Task: estimate the r²SCAN result for Zr substituting for Al at the Σ5 (210)[001] symmetric tilt grain boundary in CsCl-type NiAl (one Zr atom per 0.37 nm² of boundary, pulled along its normal at 0 K with the lateral lattice held, 88-site bicrystal 5.7 Å across at its narrowest with boundaries 14 Å apart, strain counted from the clean bicrystal's length).
Answer: distance between the Al-Ni neighbours that the load stretches most (at the highest stress) 3.74 Å, largest free-volume sphere radius at peak stress, measured to the nearest nucleus 2.2 Å and greatest lateral slip between neighboring atoms at the critical strain (peak stress) 0.5 Å